Simulation summary

At the r2SCAN-D4/SMD//B3LYP-D4 level, the aqueous oxidation of the Ge-Ge bond of Ge(OH)2-Ge on an edge of a ten-atom cage cut from germanium and capped with H, as on a (100) face (a cluster model of germanium) by peracetic acid (reactants plus 3 explicit H2O, etchant conc. 1 M, multistep oxidative route) (remark: this method missed its lab check) shows a Gibbs energy of the reactant complex relative to the separated reactants (25 °C) of 13.0 kJ/mol, a Gibbs energy of the first transition state relative to the separated reactants (Ge-O forms and 2 H transfers, 25 °C) of 59.0 kJ/mol, a Gibbs energy of the first intermediate relative to the separated reactants (adduct, 25 °C) of 54.2 kJ/mol, a Gibbs energy of the second transition state relative to the separated reactants (H transfer, 25 °C) of 55.6 kJ/mol, a Gibbs energy of the second intermediate relative to the separated reactants (adduct, 25 °C) of 26.8 kJ/mol and a Gibbs energy of the third transition state relative to the separated reactants (2 Ge-O bonds form, Ge-Ge breaks and O-O breaks, 25 °C) of 44.7 kJ/mol.